- bare alpha-Al2O3 (0001), Br atom (bonded to Al of the surface) of reacted HBr (split into Br (on Al) and H (on O)), coverage 0.73 per nm²: r2SCAN+rVV10 (remark: other products may be lower) adsorbate–substrate bond distance d(Br–Al) 2.28 angstrom, z − z(top heavy atom of the adsorbate-free surface) 2.8 angstrom